* hafnium (Hf) (P63/mmc, no. 194), molybdenum at a substitutional site: PBEsol on r2SCAN geometries (remark: not checked against measurements) E_sol(Mo) vs. bulk Mo 1.06 eV
* amorphous W2C with one added Li atom, atom relaxed after insertion at the largest voids, unweighted mean over sites: PBEsol on r2SCAN geometries (remark: not checked against measurements; a learned potential made the glass; the glass settled further at some sites) solution energy with bulk lithium as the reference state -0.11 eV
* a-Ta2O5, one Kr atom, lowest-energy site in one cell, centered 2.58 Å from the nearest atom of the pristine glass, shortest contact Kr–O 2.81 Å: r2SCAN on r2SCAN+rVV10 geometries (remark: not checked against measurements; a learned potential made the glass) incorporation energy relative to the isolated gas species (negative if bound) 0.87 eV
* extra Fe atom in organosilicate low-k glass (SiCOH) with one methyl group bonded to each Si, net charge +2, Fermi energy at midgap, cell average over ground-state sites: r2SCAN (remark: not checked against measurements; the glass is a bond-switching model) solution energy with bulk iron as the reference state 4.44 eV, solution energy relative to a free iron atom -0.18 eV
* ditungsten carbide (W2C) (P-31m, no. 162), rhodium substituting for tungsten: r2SCAN (remark: not checked against measurements) heat of solution of rhodium (references: bulk Rh and bulk W) 0.58 eV
* VSi2 (P6222), F trapped at a vacancy of Si, F next to 2 V and 4 Si, including the vacancy's formation, F taken from HF with release of H2, removed Si referred to the pure element: RPBE on rescaled r2SCAN geometries (remark: not checked against measurements) solution energy E_sol excluding zero-point energy 3.58 eV, zero-point-corrected dissolution energy (zero-point term from r²SCAN) 3.53 eV
* an extra Rh atom in amorphous Nb2O5, charge +3, Fermi level at mid-gap, mean over cells' lowest sites: DD-PBE0 on r2SCAN geometries (remark: not checked against measurements; a learned potential made the glass) solution energy relative to a free rhodium atom -5.64 eV
* amorphous W2C with one added K atom, atom relaxed after insertion at the largest voids, unweighted mean over sites: r2SCAN (remark: not checked against measurements; a learned potential made the glass; an estimate, as the glass settled further at some sites) solution energy with bulk potassium as the reference state 5.30 eV
* niobium (Nb) (Im-3m, no. 229), B–vacancy complex, CN(B–Nb) = 11, incl. E_f(vacancy), ref. rhombohedral α-B: r2SCAN+rVV10 on rescaled r2SCAN geometries (remark: not checked against measurements) solution energy E_sol excluding zero-point energy 1.40 eV
* IrO2 (P42/mnm), Sn on Ir's site, rich limits set by the pure elements or spontaneous vacancies, ignoring other compounds: r2SCAN (remark: not checked against measurements) solution energy of Sn under Ir-rich conditions, relative to bulk Sn -2.22 eV, solution energy of Sn under O-rich conditions, relative to bulk Sn -5.08 eV
* dimolybdenum carbide (Mo2C) (Pbcn, no. 60), Cl at a vacancy trap on the Mo sublattice, Cl at Mo vacancy, 3 Mo and 4 C neighbours, host C displaced off lattice sites, vacancy formation included, Cl from HCl releasing H2, elemental Mo reference: r2SCAN (remark: not checked against measurements) solution energy E_sol excluding zero-point energy 4.35 eV, solution energy E_sol including zero-point energy 4.36 eV
* extra beryllium atom in fluorosilicate glass (SiOF) with F content of 7%, net charge +2, Fermi energy at midgap, cell average over ground-state sites: r2SCAN (remark: not checked against measurements; the glass is a bond-switching model) solution energy with bulk beryllium as the reference state 1.45 eV, solution energy relative to a free beryllium atom -2.34 eV
* purple plague (AuAl2) (Fm-3m, no. 225), beryllium substituting for aluminum: r2SCAN (remark: not checked against measurements) heat of solution of beryllium (references: bulk Be and bulk Al) 1.03 eV
* tungsten carbide (WC) (P-6m2, no. 187), N at a vacancy trap on the C sublattice, N with 6 W and 2 C neighbors, incl. vacancy formation, μ_N from NH3 with H2 released, μ_C from pure C: r2SCAN (remark: not checked against measurements) solution energy E_sol excluding zero-point energy -0.17 eV, solution energy E_sol including zero-point energy -0.58 eV
* rhodium silicide (RhSi) (Pnma, no. 62), manganese substituting for rhodium, element-rich limits at μi = μi(pure element) or where a vacancy formation energy reaches zero, other compounds neglected: r2SCAN (remark: not checked against measurements) solution energy of Mn under Rh-rich conditions, relative to bulk Mn 1.14 eV, solution energy of Mn under Si-rich conditions, relative to bulk Mn -0.55 eV
* hafnium diboride (HfB2) (P6/mmm, no. 191), tantalum interstitial: optB86b-vdW on r2SCAN geometries (remark: not checked against measurements; may not be converged with the cell's size; it pushes an atom of B off its site) E_sol(Ta) vs. bulk Ta 14.24 eV
* ditantalum nitride (Ta2N) (P-31m, no. 162), gallium substituting for nitrogen, lowest-energy inequivalent site, rich limits bounded by the elemental phases or spontaneous vacancy formation, competing compounds not considered: optB86b-vdW on r2SCAN geometries (remark: not checked against measurements) solution energy of Ga under Ta-rich conditions, relative to bulk Ga 3.47 eV, solution energy of Ga under N-rich conditions, relative to bulk Ga 6.57 eV
* Ti2AlC (P63/mmc, no. 194), Cl at a vacancy trap on the C sublattice, Cl coordinated by 6 Ti, vacancy formation energy included, Cl from HCl releasing H2, removed C referenced to elemental C: RPBE on rescaled r2SCAN geometries (remark: not checked against measurements) solution energy E_sol excluding zero-point energy 2.96 eV, zero-point-corrected dissolution energy (zero-point term from r²SCAN) 2.99 eV
* tantalum nitride (TaN) (P-62m, no. 189), indium substituting for nitrogen: RPBE on r2SCAN geometries (remark: not checked against measurements; may not be converged with the cell's size) dissolution energy of In with bulk In and N2 as reference states 11.04 eV
* rhodium aluminide (RhAl) (Pm-3m, no. 221), iron substituting for rhodium, element-rich limits at μi = μi(pure element) or where a vacancy formation energy reaches zero, other compounds neglected: PBEsol on r2SCAN geometries (remark: not checked against measurements) solution energy of Fe under Rh-rich conditions, relative to bulk Fe 1.22 eV, solution energy of Fe under Al-rich conditions, relative to bulk Fe -0.71 eV
* Ni2Al3 (P-3m1), Cd on Ni's site, rich limits set by the pure elements or spontaneous vacancies, ignoring other compounds: r2SCAN (remark: not checked against measurements) solution energy of Cd under Ni-rich conditions, relative to bulk Cd 2.62 eV, solution energy of Cd under Al-rich conditions, relative to bulk Cd 1.02 eV
* amorphous W2N with one added Mg atom, atom relaxed after insertion at the largest voids, unweighted mean over sites: PBEsol on r2SCAN geometries (remark: not checked against measurements; a learned potential made the glass; the glass settled further at some sites; an estimate, as the glass settled further at some sites) solution energy with bulk magnesium as the reference state -0.26 eV
* niobium disilicide (NbSi2) (P6222, no. 180), oxygen interstitial, energetically preferred site, O with 2 neighboring Si, referenced to O2 gas: r2SCAN (remark: not checked against measurements) solution energy E_sol excluding zero-point energy -0.40 eV, solution energy E_sol including zero-point energy -0.37 eV
* borosilicate glass with four B for every 15 Si, containing one interstitial La atom, q = 0, ensemble mean over amorphous models, lowest-energy site in each: PBEsol on r2SCAN geometries (remark: not checked against measurements; the glass is a bond-switching model) solution energy with bulk lanthanum as the reference state 0.49 eV, solution energy relative to a free lanthanum atom -4.26 eV